Calculated properties

Cl on O's site in amorphous InGaZnO4 (cooled at 3 K/ps), at an O site originally bonded to Zn at 1.98 Å, In at 2.15 Å, In at 2.17 Å, In at 2.19 Å / HISS (remark: a learned potential made the glass; not checked against measurements; one site in one model) / O vacancy filling energy relative to ½Cl2 (q = 0 empty, q = +1 filled, EF at the CBM, negative if exothermic): -1.90 eV / O vacancy filling energy relative to ½Cl2 (q = +2 empty, q = +1 filled, EF at the CBM, negative if exothermic): -1.96 eV
reaction GeOCl2(g) + e⁻ → GeOCl⁺(g) + Cl(g) + 2e⁻ / B2GP-PLYP-D3(BJ)//ωB97X-D3(BJ) (remark: not checked against measurements) / reaction threshold energy from thermochemistry at 0 K: 12.67 eV
monoclinic hafnium oxide, C–Nb defect pair (C_{O}–Nb_{Hf}), charge state +2, 3-fold coordinated O site, C1 symmetry / HSE06 at r²SCAN's lattice / C–O bond length at the defect: 1.397 Å
zincite (zinc oxide), Ag substituting for Zn (Ag_{Zn}), charge +1, spin 1, about Cs symmetry, nucleus: Zn with 4 O at 1.95 to 1.99 Å, 3.17 Å from the atom with the most spin, mean of 2 alike / DD-PBE0 on HSE06 geometries / CQ(⁶⁷Zn): 7.96 MHz / spin density integrated over the atom's Voronoi cell: 0.007 electrons
C at the (11-23)[1-100] symmetric tilt grain boundary in hcp Ru, interstitial segregant, 1.21 atoms/nm² of boundary / r²SCAN / d_min(C-Ru): 1.98 Å / Bader charge of the C solute: -0.81 e / normal expansion relative to the clean grain boundary: 0.06 Å
amorphous SiO2 with 4.1 OH/nm², reaction O-[C8H11O2Si]* + Ru(EtCp)2 → O-Ru(EtCp)* + [C8H11O2Si]EtCp (Ru(EtCp)2 = bis(ethylcyclopentadienyl)ruthenium) at a full inhibitor layer of trimethoxy(phenyl)silane (bound by SiPh(OMe)3 + H* → SiC8H11O2* + CH4O; 2.1 per nm²), lateral cell area: 1.45 nm² / ωB97M-V//r²SCAN+rVV10 (remark: not checked against measurements; a higher saddle may lie on the way; from a constrained structure, not a true saddle; one patch of a glass that a learned potential made; the slab has a lower form) / saddle-point energy relative to the isolated reactants: 3.06 eV / activation barrier relative to the adsorbed state: 3.93 eV
molybdenum (No. 229), free-standing (100) slab, 0.63 nm thick,, 4 atomic layers thick, top surface covered by an ordered nitrogen overlayer at 10.1 atoms nm⁻² / PBEsol on rescaled r²SCAN geometries (remark: this method missed its lab check on elements' work functions) / average work function of the top and bottom surfaces: 3.89 eV
a parallel bilayer of MoS2 in AbA AbA stacking, sites lettered from the bottom, anions in capitals / HSE06-D3(BJ) on r²SCAN+rVV10 geometries (remark: not checked against measurements; sensitive to the layer spacing, which this method didn't relax) / energy measured from that of the AbA BcB registry: 116.19 meV per unit cell
FeF2⁻ formation from gaseous FeF2(CO) by electron-induced dipolar dissociation with loss of CO⁺ / r²SCAN-D4//ωB97X-D3(BJ) (remark: not checked against measurements) / reaction threshold energy from thermochemistry at 0 K: 12.92 eV
gas-phase reaction Hf(N(CH3)2)4 → HfH(N(CH3)2)3 + CH3NCH2 / ωB97M-V//PBE0-D3(BJ) (remark: this method missed its lab check on main-group barriers; the saddle lies below the separated products) / enthalpy of activation at 298 K for a single step: 167.1 kJ/mol
first transition state in the aqueous oxidation of the Si-Si bond of Si(OH)F2-SiH3 (a cluster model of silicon) by H2O2, 3 further explicit waters, etchant at 1 mol/L, multistep oxidation; at this point: Si-O forms and H transfer / B3LYP-D4/C-PCM / length of the Si–Si bond to the leaving group: 2.350 Å / imaginary frequency (absolute value): 330 cm-1 / internuclear distance of the nascent Si–O bond: 1.899 Å / angle between the forming bond and the leaving-group bond: 90 degrees
amorphous indium gallium oxide with an atomic In:Ga ratio of 1:1, O atom (bonded to 1 In and 2 Ga; 3.32 Å from the defect) at an O vacancy (charge 0; the missing O was bonded to 3 In and 1 Ga; nearest metals Ga at 1.8 Å, In at 1.8 Å, In at 2.2 Å, In at 2.5 Å and Ga at 3.3 Å) / HSE06 on r²SCAN geometries (remark: such values missed their lab check; a learned potential made the glass) / C_Q(¹⁷O): 5.38 MHz
WCl5 adsorbed on 4H-SiC(0001), with one H on each top Si atom, coverage 1.02 per nm², intact / ωB97M-V//r²SCAN+rVV10 (remark: not checked against measurements) / adsorption energy (negative if bound): -0.44 eV
metal–ferroelectric–metal stack (P4mm PbTiO3 (001) film, IrAl (001) electrodes with Ir termination, short-circuited), thickness 17 cation planes, terminated by TiO2, IrAl in the CsCl structure strained to match the ferroelectric, abrupt junctions, single-domain state, plane 1 at the interface that P points away from / r²SCAN+rVV10 (remark: not checked against measurements; the electrode is strained by up to 8.3%) / mean QTAIM charge of the cations in cation plane 7: 2.30 e / mean QTAIM charge of the cations in cation plane 8: 1.43 e / mean QTAIM charge of the cations in cation plane 9: 2.30 e / mean QTAIM charge of the cations in cation plane 10: 1.43 e / mean QTAIM charge of the cations in cation plane 11: 2.30 e / mean QTAIM charge of the cations in cation plane 12: 1.43 e
wurtzite aluminum nitride (No. 186), K substituting for Al (K_{Al}), minimum-energy configuration at every charge state / HSE (remark: the spin is unsure; not checked against measurements) / P_min (q = 0), lowest principal value of the elastic dipole tensor Pij (P > 0 for expansion): 18.2 eV / median of the three elastic dipole tensor eigenvalues for the defect with charge 0 (positive when the crystal tends to expand): 21.8 eV / highest principal component of the elastic dipole tensor, P_max (charge state 0, positive for expansion of the host): 22.3 eV
amorphous Al2O3 with 7.2 F per nm², B atom (bonded to 3 Cl, and to O of the surface) of intact adsorbed BCl3, coverage 0.90 per nm² / PBEsol ΔSCF on r²SCAN+rVV10 geometries (remark: its lab check passed, but had no case like this; one small patch, and a learned potential made the glass; the surface is metastable, as it has a lower form; partly dissociated, with a bond stretched by over 18%; at best metastable, as a reacted form is lower; a bond of the surface opens) / B 1s core-electron binding energy (CEBE) from the adsorbate-free substrate's vacuum level on a scale anchored to one measured line: 199.41 eV
inward diffusion of N at the Rh(111) surface, 1.8 N atoms/nm², from its most stable site on the surface to that up to 2.15 Å deep / BEEF-vdW + harmonic transition-state theory on rescaled rev-vdW-DF2 geometries and vibrations / log₁₀(k/s⁻¹) at 200 °C: -1.9 / log₁₀(k/s⁻¹) at 300 °C: 0.7 / log₁₀(k/s⁻¹) at 400 °C: 2.5
amorphous Si3N4 surface terminated with 4.3 NH2 and 4.3 NH per nm², etch step (*N)3Si(OH) + H2O(g) → (*N)2Si(OH)2 + *NH (H2O breaking the Si-N back bond, with a neighbouring group of the surface as the proton's relay), at the Si atom initially bonded to one O (1.65 Å) and three N (1.74, 1.75, 1.77 Å), 1.75 Å bond cleaved, 1.16 nm² surface cell / rev-vdW-DF2//r²SCAN+rVV10 (remark: r2SCAN+rVV10 missed its lab check on barriers; its edge-sharing tetrahedra may be unusually reactive; one patch of a glass that a learned potential made; one site of one small amorphous model; the surface is metastable, as it has a lower form) / Ea (from the adsorbed state): 2.17 eV / ΔETS vs. isolated reactants: 1.63 eV / reverse barrier height: 2.18 eV
gas-phase ion-pair formation e⁻ + MoMe(CO)3 → MoMe(CO)2⁻ + CO⁺ + e⁻ / PBE0-D3(BJ)//ωB97X-D3(BJ) (remark: not checked against measurements; a ground state's spin is unsure) / reaction threshold energy from thermochemistry at 0 K: 14.24 eV
interstitial hydrogen in amorphous In2O3, 28 sampled electron trap sites, EF at the CBM / HISS (remark: a learned potential made the glass) / share of sites most stable in charge state +1: 100 %
hole-induced peroxide defect in amorphous Ga2O3 (self-trapped holes, net charge +2), on atoms within a few Å of an O site at the VBM, initial O–Ga bond lengths 1.81, 1.90 and 1.94 Å / HSE (remark: a learned potential made the glass; not checked against measurements, and a related check on crystals missed; one site in one model; includes a lasting rearrangement of the glass) / Ec − ε(0/2+): 2.67 eV / ε(0/2+) − Ev: 1.00 eV
(111)-oriented CoSi2 with a bare surface ending in the atomic planes Si, Co, Si, Zr atom (bonded to 4 N, and to 3 Co of the surface) of intact adsorbed Zr(NMe2)4, surface coverage 0.91 nm⁻² / r²SCAN ΔSCF on r²SCAN+rVV10 geometries (remark: its lab check passed, but had no case like this; its calibration, in a metal, may not carry over; less sure for a transition metal in a compound) / Zr 3d5/2 core-level binding energy (CLBE, Fermi-level reference, aligned to one measured peak): 180.50 eV
H interstitial near the amorphous HfO2/amorphous SiO2 interface, distance to interface 1 = 3.8 Å, in a-HfO2, CN(O) = 1 at q = +1, CN(Hf) = 3 at q = -1 / TASK (remark: one site in one model; shallow levels aren't counted) / stable charge state q at EF = EV (amorphous HfO2): 1 e / stable charge state with the Fermi level at the conduction band minimum of a-HfO2: -1 e
Si–N bond cleavage in SiH3-NHSiH3 (a cluster model of H-rich nitride or polysilazane) by HF2⁻ in aqueous solution, microsolvated by 3 extra waters, 1 mol/L etchant, associative route / ωB97M-V/SMD//B3LYP-D4 (remark: this method missed its lab check) / electronic energy of the entrance-channel complex relative to the separated-reactant asymptote: -27.7 kJ/mol / TS1 electronic energy relative to infinitely separated reactants (Si-F bond forming, H transferring): -3.8 kJ/mol / electronic energy of the intermediate adduct with respect to the isolated reactants: -72.0 kJ/mol / product complex (PC) electronic energy relative to infinitely separated reactants: -92.7 kJ/mol